Computed values

* CdCrPuO6 (P-31c): r2SCAN average volume per atom 12.6 Å³ per atom
* orthorhombic BeBr2·H2O (Cmc21): r2SCAN+rVV10 calculated Eg^dir 5.12 eV
* Mg2AuZn (P4/mmm): r2SCAN enthalpy of formation -0.35 eV atom⁻¹
* hexagonal Mn6ZnGe6 (P6/mmm): r2SCAN imaginary part of the interband dielectric function at 3 eV 16, imaginary part of the interband dielectric function at 5 eV 13
* monoclinic RuV5Te12 (C2/m): r2SCAN+rVV10 nearest-neighbour bond length d(V–Te) 2.59 Å, nearest-neighbour bond length d(Ru–Te) 2.63 Å
* monoclinic K3SnTe3 (P21/c): r2SCAN+rVV10 Sn-site Vzz -4.93 ×10²¹ V/m², ηQ(Sn) 0.18
* rhombohedral RbNa2PuBr6 (R3): HSE06 calculated band gap 3.52 eV
* orthorhombic BaSnOTe (Pnma): r2SCAN+rVV10 elastic modulus c44 29.9 GPa, elastic modulus c55 27.3 GPa, elastic modulus c66 33.3 GPa
* rhombohedral Zr3TaTe8 (R-3m): r2SCAN+rVV10 mean Bader atomic volume of zirconium 14.9 Å3, mean Bader atomic volume of tantalum 16.2 Å3, mean Bader atomic volume of tellurium 38.5 Å3
* Sc4Pt2Ag3 (P-3m1): r2SCAN ρλ figure of merit along the worst transport axis 29.5 ×10⁻¹⁶ Ω m²
* monoclinic Ra2PaP3 (C2/m): r2SCAN+rVV10 nearest-neighbour bond length d(Pa–P) 2.81 Å, nearest-neighbour bond length d(Ra–P) 3.16 Å
* Sr4InBi (Pmmn): r2SCAN intraband plasma frequency 0.98 eV, root-mean-square Fermi velocity 3.85 ×10⁵ m/s, λ × ρ0 205 ×10⁻¹⁶ Ω m², minimum unscreened plasma frequency 0.87 eV, largest principal plasma frequency 1.13 eV, figure of merit ρλ along the optimal transport axis 163 ×10⁻¹⁶ Ω m²
* monoclinic Ca3Sc2ZrAs6 (C2/m): r2SCAN Fermi-level DOS projected onto Ca 3d orbitals (per eV per Ca atom) 0.17, Fermi-level DOS projected onto Sc 3d orbitals (per eV per Sc atom) 0.17, Fermi-level DOS projected onto Zr 4d orbitals (per eV per Zr atom) 0.18, Fermi-level DOS projected onto As 4s orbitals (per eV per As atom) 0.004, Fermi-level DOS projected onto As 4p orbitals (per eV per As atom) 0.53
* orthorhombic Cs2VBr4Cl2 (Fmmm): r2SCAN+U+rVV10 mean Bader atomic volume of cesium 35.6 Å3, mean Bader atomic volume of vanadium 9.0 Å3, mean Bader atomic volume of bromine 35.6 Å3, mean Bader atomic volume of chlorine 30.8 Å3
* NbVIr6 (P-6m2): r2SCAN electronic density of states N(EF) with SO coupling 0.37 per eV per atom, SOC-corrected cohesive energy 6.76 eV atom⁻¹
* monoclinic CuScSe2 (P2/m): r2SCAN density-of-states mass of conduction electrons 0.47 mₑ, Nc at 300 K 8.2e+18 per cm³, energy separation between the two lowest conduction bands 0.43 eV, hole effective mass mp* 0.54 mₑ, m*_DOS,h 0.71 mₑ, effective valence band density of states (300 K) 1.5e+19 per cm³
* cubic MgIn5S8 (F-43m): r2SCAN bulk modulus 67 GPa
* trigonal Ba7In13 (P-3m1): r2SCAN intraband plasma frequency 3.24 eV, root-mean-square Fermi velocity 5.38 ×10⁵ m/s, λ × ρ0 27.9 ×10⁻¹⁶ Ω m², minimum unscreened plasma frequency 2.07 eV, largest principal plasma frequency 3.69 eV, figure of merit ρλ along the optimal transport axis 22.8 ×10⁻¹⁶ Ω m²
* tetragonal Ce2PbH2 (I4/mmm): r2SCAN imaginary part of the interband dielectric function at 3 eV 13, imaginary part of the interband dielectric function at 5 eV 6.0
* tetragonal Nb5Rh4Ir (P4/mmm): r2SCAN ρλ figure of merit along the worst transport axis 7.91 ×10⁻¹⁶ Ω m²
* CsGdMgS3 (Cmcm): r2SCAN+rVV10 AFM–PM transition temperature TN 4.3 K, mean-field ordering temperature 11 K, Weiss temperature θW -11 K, energy span of the magnon dispersion 0.79 meV, maximum magnon propagation speed 0.40 km/s
* rhombohedral CsBiIn2Br6 (R3): r2SCAN+rVV10 magnitude of CQ(Bi) 6.10 MHz, highest Bi NQR frequency 1.02 MHz
* rhombohedral MgIn2Te4 (R-3m): r2SCAN+rVV10 energy separation between the two highest valence bands 0.00 eV
* orthorhombic CuIrO4 (Cmmm): r2SCAN elastic modulus c11 427 GPa, elastic modulus c12 67.5 GPa, elastic modulus c13 118 GPa, elastic modulus c22 323 GPa, elastic modulus c23 182 GPa, elastic modulus c33 439 GPa
* monoclinic Eu2Mg3H10 (C2/m): r2SCAN shear modulus G 27.7 GPa, E-modulus 69.3 GPa, Poisson's ratio ν 0.25, density 3.89 g/cc, bulk modulus (K) 46.2 GPa, universal anisotropic index 0.32
* tetragonal La2RhGa7 (P-4m2): r2SCAN imaginary part of the interband dielectric function at 0.5 eV 71, imaginary part of the interband dielectric function at 0.75 eV 41, imaginary part of the interband dielectric function at 1 eV 44, imaginary part of the interband dielectric function at 1.25 eV 34, imaginary part of the interband dielectric function at 1.5 eV 34, imaginary part of the interband dielectric function at 2 eV 32
* orthorhombic NiRh2Ir2 (Immm): r2SCAN total magnetic moment per atom 0.08 μ_B/atom
* orthorhombic Sr3Pd4As4 (Pmmm): r2SCAN imaginary part of the interband dielectric function at 3 eV 8.3, imaginary part of the interband dielectric function at 5 eV 6.1
* monoclinic LaPd2Sn2 (P21/m): r2SCAN ρλ figure of merit along the worst transport axis 23.7 ×10⁻¹⁶ Ω m²
* tetragonal Ni12GaSi3 (P4/mmm): r2SCAN elastic modulus c11 342 GPa, elastic modulus c12 173 GPa, elastic modulus c13 174 GPa, elastic modulus c33 342 GPa, elastic modulus c44 141 GPa, elastic modulus c66 141 GPa
* Ti4CoNi (P4/mcc): r2SCAN Ti-site Vzz 3.84 ×10²¹ V/m², ηQ(Ti) 0.76, magnitude of CQ(Ti) 23.0 MHz, highest Ti NQR frequency 4.62 MHz, Co-site Vzz -4.30 ×10²¹ V/m², ηQ(Co) 0.00
* orthorhombic Sc3Rh3Ga8 (Immm): r2SCAN spectral reflectance R(λ) at 450 nm 53 %, spectral reflectance R(λ) at 550 nm 52 %, spectral reflectance R(λ) at 633 nm 52 %, spectral reflectance R(λ) at 650 nm 52 %